First-principles data

| compound | space group | system | method | result |
|---|---|---|---|---|
| CrMnTe2 | Pnnm | under biaxial strain of +1.5% in the (001) plane, other dimensions fixed | LDA | mean distance to the nearest neighbour 2.687 Å; shortest distance from Te to its first shell of neighbours 2.685 Å; longest distance from Te to its first shell of neighbours 2.706 Å |
| La2CH2 | I-4m2 | at 6 gigapascals | HSE06 | calculated band gap 0.00 eV |